Calculated properties

* FePd2PtNi4 (P2/m): MACE-MPA-0 (machine-learned potential) volume 13 A^3/atom